DFT results

When BaYPdNiO5 in P4mm (on the lattice of BaYCuNiO5) is calculated with DFT (PBEsol), the calculated E_gap is 0.00 eV.
When YRh3Si2 in P6/mmm is calculated with r2SCAN meta-GGA, the average DOS within approximately ±0.2 eV of the Fermi level is 0.270 states/eV per atom.
When ZrAu5Ag2 in I4/mmm is calculated with MACE-MPA-0 (machine-learned potential), the elastic modulus C44 is 44.22 GPa, the isotropic Poisson ratio (VRH) is 0.398, the isotropic aggregate V_P is 3.111 km/s, the shear sound speed (polycrystalline) is 1.284 km/s and the Debye characteristic temperature from elastic data is 163.5 K.
We ran PET-OMat-S (machine-learned potential) on CoPd3 in I4/mmm and found that its heat of formation is 0.03 eV per atom.
When Ni3V in P63/mmc is calculated with HSE06 hybrid DFT (remark: doubtful: a missing or small moment may come from starting with too little spin, or none), the heat of formation is -0.09 eV per atom.
When Ga2Te3 in I41md is calculated with r2SCAN meta-GGA, the V/N is 35.7 Å3/atom.
When CuNi2 in Immm is calculated with DFT-LDA, the V/N is 10.3 Å3/atom.
We ran vdW-DF2 on Zr2Ru3IrSi2Ge in Amm2 (remark: doubtful: it includes the strain energy of another functional's geometry) and found that its heat of formation is -0.46 eV per atom.
When Ga2Mn7O6 in C2/m is calculated with HSE06 hybrid DFT, the average DOS within approximately ±0.4 eV of the Fermi level is 0.194 states/eV per atom, the spin polarization ratio near the Fermi energy is 46.28 % and the largest local spin magnetic moment μ_spin is 4.130 μB.
We ran B3LYP on BiInCs2Br6 in Fm-3m (+2% (001) biaxial strain) and found that its calculated E_gap is 2.04 eV.
When Cu7Ti in Fm-3m is calculated with DFT (PBEsol), the heat of formation is 0.08 eV per atom.
When TaMo2S3Se3 in Cm is calculated with DFT-LDA, the average DOS within approximately ±0.2 eV of the Fermi level is 0.332 states/eV per atom.